DFT-HSE06 run on hexagonal rubidium scandium oxide RbScO₂ [P6₃/mmc], at a pressure of 4.5 GPa finished: calculated band gap = 5.10 eV